[DFT (r2SCAN)] hexagonal BCo3Fe3Ga2 in P-62m, #189: average volume per atom = 11.3 Å³/atom
[r²SCAN+rVV10] orthorhombic As2BaCaMg in Cmc21, #36: ρ_calc = 4.18 g cm⁻³, ΔE vs. competing phases = -35 meV atom⁻¹, cohesive energy = 3.80 eV/atom
[DFT (r2SCAN)] hexagonal La5PPb3 in P63/mcm, #193: shear modulus G = 30 GPa, Young's modulus = 76 GPa
[Boltzmann equation in the hybrid HSE06] monoclinic BaCrF7Mg in P21/c, #14 (remark: without scattering by spins): κL anisotropy (max/min) at 300 K from the HSE06 phonon BTE = 1.32, κL along the lowest-κ direction at 300 K (HSE06, BTE) = 1.57 W m⁻¹ K⁻¹, Tr(κph)/3 at 300 K at the HSE06 level = 1.8 W m⁻¹ K⁻¹
[Meep, on r²SCAN with the gap of HSE06] orthorhombic La2O4Sr in Cmce, #64: wire-grid extinction ratio (ER) at λ = 193 nm = 25.0 dB, transmittance of the wire-grid polariser at a wavelength of 193 nm = 20 %
[HSEsol] orthorhombic AlNOZn in Pca21, #29: calculated Eg (direct) = 3.69 eV, ρ_calc = 4.70 g cm⁻³, ΔE vs. competing phases = 6 meV atom⁻¹
[DFT (r2SCAN)] orthorhombic Li6Sr5(131) in Cmmm, #65: γ_surf = 0.40 J/m²
[r²SCAN+rVV10] rhombohedral ordered Ga0.5Al0.5Sb in R3m, #160: phonon thermal conductivity κph in the direction where it is highest, from the Boltzmann equation with r2SCAN at 300 K = 41.33 W m⁻¹ K⁻¹